Computed values

formula, case, functional, average AIM (Bader) charge of Zn [e], average AIM (Bader) charge of Ca [e], average AIM (Bader) charge of O [e]
"ZnO with 8.33% cation-site Ca doping in the layered-hexagonal (h-BN-type) phase, layers held planar", "Zn₄₄Ca₄O₄₈ SQS supercell, one configuration, coherent with wurtzite (0001) at 0% biaxial strain", r2SCAN+rVV10, 1.30, 1.51, -1.31